Calculated properties

| Compound | Case | Method | Remark | Binding energy per atom against isolated adatoms (positive if bound) [eV] |
|---|---|---|---|---|
| a 2-atom Ta cluster on Si(111), with one H on each top Si atom | lowest form found, including any reaction with the surface | r2SCAN+rVV10 | this method missed its lab check; it reacts with the surface, and a lower structure may well be missing | 0.61 |